Q: What does PBEsol give for GaHf2C (space group No. 160)?
A: The near-Fermi-level density of states (DOS, window half-width ≈ 0.2 eV) is 0.273 states/eV per atom, the average electron speed at the Fermi level is 5.869 10⁵ m/s, the G_VRH is 103.0 GPa, the Young's modulus E in the Hill approximation is 250.3 GPa, the unscreened plasma energy averaged over polarisation directions is 4.062 eV and the ωp (basal plane) is 4.824 eV.

Task: estimate the vdW-DF-C09 result for InNbO2 (space group No. 166).
Answer: near-Fermi-level density of states (DOS, window half-width ≈ 0.2 eV) 0.472 states/eV per atom and average electron speed at the Fermi level 4.887 10⁵ m/s

Q: What does HSE06 give for CdGa3Ba (space group No. 107)?
A: The near-Fermi-level density of states (DOS, window half-width ≈ 0.2 eV) is 0.345 states/eV per atom.

Task: estimate the PBEsol result for SnInSb (space group No. 186) (remark: doubtful).
Answer: near-Fermi-level density of states (DOS, window half-width ≈ 0.2 eV) 0.423 states/eV per atom

Task: estimate the optB86b-vdW result for ZnIrTa (space group No. 44) (on the lattice of TaIrAu).
Answer: near-Fermi-level density of states (DOS, window half-width ≈ 0.2 eV) 0.754 states/eV per atom and average electron speed at the Fermi level 3.571 10⁵ m/s

Q: What does rMS-RPBEl give for AlCuRh2 (space group No. 225)?
A: The near-Fermi-level density of states (DOS, window half-width ≈ 0.2 eV) is 0.928 states/eV per atom and the average electron speed at the Fermi level is 3.727 10⁵ m/s.

Q: What does TM give for TiNbMoAl (space group P4mm) (+1.8% shear strain between [001] and [110])?
A: The near-Fermi-level density of states (DOS, window half-width ≈ 0.2 eV) is 0.508 states/eV per atom, the average electron speed at the Fermi level is 2.832 10⁵ m/s, the strain energy Es is 1.463 meV atom⁻¹ and the shearing stress is 1.522 GPa.

Task: estimate the optB86b-vdW+SOC result for L12 PtPd3 (space group Pm-3m).
Answer: near-Fermi-level density of states (DOS, window half-width ≈ 0.2 eV) 1.796 states/eV per atom

Task: estimate the PBEsol result for Nb4TiMo (space group P-3m1).
Answer: near-Fermi-level density of states (DOS, window half-width ≈ 0.2 eV) 1.308 states/eV per atom, unscreened plasma energy averaged over polarisation directions 6.381 eV, ωp (basal plane) 6.399 eV, Drude plasma energy ħω_p along the c axis 6.345 eV, ρ × λ (directional average) 5.757 10⁻¹⁶ Ω m² and (ρλ)_ab 5.799 10⁻¹⁶ Ω m²

Task: estimate the PBEsol+SOC result for Cr2SrSb2 (space group No. 164).
Answer: near-Fermi-level density of states (DOS, window half-width ≈ 0.2 eV) 0.389 states/eV per atom, highest spin magnetic moment among all atomic sites 3.606 μ_B and maximum absolute m_orb over all atomic sites 0.003 μ_B

Task: estimate the HISS+SOC result for ScHfIr2 (space group I4/mmm).
Answer: near-Fermi-level density of states (DOS, window half-width ≈ 0.2 eV) 0.216 states/eV per atom and average electron speed at the Fermi level 8.782 10⁵ m/s

Task: estimate the PBEsol result for LaLu2In3 (space group P4/mmm).
Answer: near-Fermi-level density of states (DOS, window half-width ≈ 0.2 eV) 0.588 states/eV per atom, G_VRH 27.66 GPa, Young's modulus E in the Hill approximation 72.34 GPa, stiffness matrix element C11 73.89 GPa, stiffness matrix element C12 56.82 GPa and stiffness matrix element C13 54.63 GPa

Q: What does rMS-RPBEl give for Zr2InScB4 (space group No. 65)?
A: The near-Fermi-level density of states (DOS, window half-width ≈ 0.2 eV) is 0.618 states/eV per atom.

Task: estimate the AM05 result for AuNi3 (space group Pm-3m).
Answer: near-Fermi-level density of states (DOS, window half-width ≈ 0.2 eV) 1.715 states/eV per atom, average electron speed at the Fermi level 2.160 10⁵ m/s, spin polarization near EF -77.48 % and highest spin magnetic moment among all atomic sites 0.526 μ_B

Q: What does HSE06 give for Al6CuAuBa2 (space group No. 166)?
A: The near-Fermi-level density of states (DOS, window half-width ≈ 0.2 eV) is 0.289 states/eV per atom.

Task: estimate the LDA result for ZnPtCaSr (space group No. 216).
Answer: near-Fermi-level density of states (DOS, window half-width ≈ 0.2 eV) 0.677 states/eV per atom and average electron speed at the Fermi level 6.251 10⁵ m/s

Q: What does optB86b-vdW give for Au3Pt2 (space group No. 166) (+2% biaxial strain in the (0001) plane)?
A: The near-Fermi-level density of states (DOS, window half-width ≈ 0.2 eV) is 0.493 states/eV per atom.

Task: estimate the BEEF-vdW result for Y4AsS3 (space group No. 139) (on the lattice of Y4SbS3).
Answer: near-Fermi-level density of states (DOS, window half-width ≈ 0.2 eV) 0.453 states/eV per atom

Q: What does r2SCAN give for BaCaCu2Si2 (space group P-3m1)?
A: The near-Fermi-level density of states (DOS, window half-width ≈ 0.2 eV) is 0.647 states/eV per atom, the unscreened plasma energy averaged over polarisation directions is 4.818 eV, the ωp (basal plane) is 5.657 eV, the Drude plasma energy ħω_p along the c axis is 2.373 eV, the ρ × λ (directional average) is 13.19 10⁻¹⁶ Ω m² and the (ρλ)_ab is 10.25 10⁻¹⁶ Ω m².

Task: estimate the r2SCAN+SOC result for MoTa3Si2C2 (space group No. 156) (on the lattice of Ta3MoGa2C2).
Answer: near-Fermi-level density of states (DOS, window half-width ≈ 0.2 eV) 0.495 states/eV per atom

Q: What does LDA give for AlCuRu2 (space group No. 123) (on the lattice of Pt2CuAl)?
A: The near-Fermi-level density of states (DOS, window half-width ≈ 0.2 eV) is 1.095 states/eV per atom and the average electron speed at the Fermi level is 3.326 10⁵ m/s.

Task: estimate the vdW-DF3-opt1 result for MoHf2Zr (space group No. 123).
Answer: near-Fermi-level density of states (DOS, window half-width ≈ 0.2 eV) 1.478 states/eV per atom and average electron speed at the Fermi level 3.569 10⁵ m/s

Q: What does HSE06 give for VTi2Si2 (space group No. 127) (+0.5% uniaxial strain along [110])?
A: The near-Fermi-level density of states (DOS, window half-width ≈ 0.2 eV) is 0.356 states/eV per atom, the strain energy Es is 0.331 meV atom⁻¹ and the uniaxial normal stress (compression negative) is 1.479 GPa.

Q: What does GAM give for Pd8CuCo (space group No. 65) (at 3 GPa)?
A: The near-Fermi-level density of states (DOS, window half-width ≈ 0.2 eV) is 1.506 states/eV per atom, the spin polarization near EF is -65.72 % and the highest spin magnetic moment among all atomic sites is 2.273 μ_B.

Q: What does r2SCAN-L give for MnP-type WP (space group Pnma) (+2% biaxial strain in the (010) plane)?
A: The near-Fermi-level density of states (DOS, window half-width ≈ 0.2 eV) is 0.511 states/eV per atom, the strain energy Es is 15.71 meV atom⁻¹ and the average in-plane stress (tensile positive) is 8.379 GPa.

Q: What does r2SCAN give for Y2SiSe (space group No. 123)?
A: The near-Fermi-level density of states (DOS, window half-width ≈ 0.2 eV) is 0.180 states/eV per atom and the average electron speed at the Fermi level is 5.687 10⁵ m/s.

Task: estimate the HSE12s+SOC result for Ti3S2Se3Te (space group No. 156).
Answer: near-Fermi-level density of states (DOS, window half-width ≈ 0.2 eV) 0.222 states/eV per atom

Task: estimate the PBEsol result for Hg4SSe2Te (space group No. 123).
Answer: near-Fermi-level density of states (DOS, window half-width ≈ 0.2 eV) 0.524 states/eV per atom, G_VRH 20.40 GPa, Young's modulus E in the Hill approximation 55.41 GPa, stiffness matrix element C11 94.59 GPa, stiffness matrix element C12 57.38 GPa and stiffness matrix element C13 43.67 GPa

Q: What does PBEsol give for Na2InPb (space group F-43m)?
A: The near-Fermi-level density of states (DOS, window half-width ≈ 0.2 eV) is 0.621 states/eV per atom, the average electron speed at the Fermi level is 6.489 10⁵ m/s, the stiffness matrix element C11 is 25.15 GPa, the stiffness matrix element C12 is 27.50 GPa and the stiffness matrix element C44 is 9.18 GPa.

Task: estimate the HSE12s result for InIrNb (space group No. 189).
Answer: near-Fermi-level density of states (DOS, window half-width ≈ 0.2 eV) 0.324 states/eV per atom

Task: estimate the BEEF-vdW result for PtVTe4 (space group No. 164).
Answer: near-Fermi-level density of states (DOS, window half-width ≈ 0.2 eV) 0.664 states/eV per atom, spin polarization near EF 65.96 % and highest spin magnetic moment among all atomic sites 1.799 μ_B

Task: estimate the PBEsol result for Nb4ZnGeC2 (space group P-6m2).
Answer: near-Fermi-level density of states (DOS, window half-width ≈ 0.2 eV) 0.415 states/eV per atom, G_VRH 102.5 GPa, Young's modulus E in the Hill approximation 259.7 GPa, stiffness matrix element C11 319.6 GPa, stiffness matrix element C12 113.4 GPa and stiffness matrix element C13 138.4 GPa